| crystal | space group | method | mass per unit volume [g/cm^3] | average nearest-neighbour interatomic distance [Å] | unit-cell parameter a [Å] | b [Å] | unit cell dimension c [Å] | mean In-site bond distance (CN = 4) [Å] |
|---|---|---|---|---|---|---|---|---|
| Cs1 In1 Se1 Te1 | Fmmm, #69 | PBE | 4.868 | 2.980 | 7.457 | 12.47 | 13.33 | 2.764 |